DFT results

| Formula | Symmetry | Method | Real part of the dielectric constant at a wavelength of 633 nm | Optical dielectric constant (imaginary part, 633 nm) |
|---|---|---|---|---|
| Ni3As2 | Ibam, No. 72 | DFT-r2SCAN | -4.1 | 23 |
| CaPtGaSn | C2/m | DFT-r2SCAN | 0.04 | 17 |
| Sc2AgAu | P4/mmm, No. 123 | DFT-r2SCAN | -2.8 | 5.8 |
| NbMnCo2 | Fm-3m | DFT-r2SCAN | 19 | 21 |